CH$_{3}$ on Me-amd-precovered Al/Ni-terminated NiAl(110) (3.0 Me-amd/nm²) (1.64 nm² cell, Me-amd: N,N'-dimethylacetamidinate) was studied in rev-vdW-DF2, where its minimum adsorbate–surface C–Al distance equals 2.15 Å, its minimum adsorbate–surface C–Ni distance equals 2.24 Å and its longest intra-adsorbate C-H bond length equals 1.11 Å.

The band of the Hf-O stretch of O bonded to Hf and La (mixed with the Si-O stretch of OH bonded to Hf and Si; one mode per cell) at the reacting site after the step La-O-H* + HfCl4 → La-O-HfCl3* + HCl (earlier: LaCp3 binds at O-H and loses Cp as CpH, then H2O replaces the grafted group's Cp with OH, releasing CpH (twice)) on α-cristobalite SiO2(101) with 4.9 single silanols per nm² (1.6 nm² cell) was studied in rev-vdW-DF2 (remark: the product may have lower forms), where its mean length of the bonds involved in the stretch equals 1.846 Å.

zinc blende GaN with Ca on 8.33% of the cation sites and Nb on 4.17% of the cation sites (stress-free, one quasi-random Ga42Ca4Nb2N48 cell) was studied in r2SCAN+rVV10 (remark: not checked against measurements), where its energy referenced to the wurtzite polymorph equals 67.5 meV per formula unit.

The O$_{F}$–O$_{F}$ complex in fluorite calcium difluoride (ground-state configuration in each charge state) was studied in DD-r2SCAN (remark: the supercell may bias an open shell's anisotropy; not checked against measurements), where its minimum eigenvalue of the elastic dipole tensor P(q = +1), electron chemical potential at the VBM (positive for a defect that expands the host) equals 0.8 eV, its elastic dipole P$_{mid}$ (intermediate eigenvalue, positive for outward expansion of the crystal), charge +1, E$_{F}$ = VBM equals 4.1 eV and its most positive principal value of the elastic dipole tensor for charge state +1, Fermi level pinned at the VBM (positive for an expansive defect) equals 7.9 eV.

Nb on Hf's site next to interstitial H in monoclinic HfO2 (P21/c) (charge +1, spin 1/2, about C1 symmetry, nucleus: Hf with 7 O at 2.04 to 2.24 Å, 3.52 Å from the atom with the most spin) was studied in r2SCAN on HSE06 geometries, where its local spin population from Voronoi analysis equals 0.004 electrons.

Within PBEsol on r2SCAN geometries, Zr diffusion by exchange with a vacancy in molybdenum monocarbide (MoC) (P$\bar{6}$m2) (replacing molybdenum, with a molybdenum-site vacancy as its partner) (remark: not checked against measurements; activation energies built on it missed their lab check) is found to have a migration energy in the (001) plane of 3.18 eV, an upper bound on the barrier to 3D long-range migration, E$_{m}$ of 3.18 eV and an E$_{saddle}$,max (solute hops) − E$_{min}$ (solute–vacancy pair) of 1.61 eV.

Within a mean-field microkinetic model on r2SCAN+rVV10//rev-vdW-DF2 (worse than guessing on published processes), thermal ALD of CoAl on Al/Co-terminated CoAl(110) from CoCp2, then AlCl3, then H2 (doses: 10 Pa for 2 s then 100 Pa for 10 s then 100 Pa for 10 s, with 5 s purges) (remark: this model missed its lab check; the model has no sink for the precursor's carbon, so any that stays limits growth; the slab's lower magnetic state isn't used; self-limited growth, off the film's composition) is found to have a net Al gain per ALD cycle at a substrate temperature of 400 °C of 0.010 atoms/nm².

Within DD-PBE0 on HSE06 geometries, the V$_{P}$–N$_{P}$ complex in gallium monophosphide (GaP) (charge 0, spin 1/2, about C1 symmetry, nucleus: Ga with 1 N at 2.06 Å and 2 P at 2.44 to 2.45 Å, with the most spin) (remark: this charge is never the stable one) is found to have a local spin population from Voronoi analysis of 0.380 electrons.